Simulation summary

Within r²SCAN, an O atom (bonded to 1 In, 2 Ga and 1 Zn; 3.30 Å from the defect) at interstitial H (charge -1; as a hydroxyl; nearest metals Ga at 2.4 Å, Zn at 2.5 Å, In at 2.5 Å, Zn at 3.0 Å and In at 3.0 Å) in low-density amorphous InGaZnO4 (4.75 g/cm³) (remark: not checked against measurements; a learned potential made the glass; it may ionize in a larger cell; metals trap two of the electrons, and in HSE06 such forms are almost never as stable as charge +1; without the cell's charged background, about 0.2 eV higher per unit of positive charge; with the core hole its sign may differ) is found to have an initial-state O 1s core-level binding energy shift relative to the O average in the defect-free film of 0.60 eV and an initial-state oxygen 1s core-electron binding energy minus that of the same atom without the defect of -0.02 eV.